First-principles data

formula & case & theory & remark & saddle-point energy with respect to the gaseous reactant [eV] \\
\hline
decomposition of surface-bound MoO$_{2}$Br$_{2}$ to surface-bound MoO$_{2}$Br and Br on Mo(321) with 5.4 coadsorbed Al atoms per nm² & simulation cell of 1.11 nm² in the surface plane & optB88-vdW//rev-vdW-DF2 & the same calculation in rev-vdW-DF2 missed its lab check on clean surfaces' barriers & -5.11 \\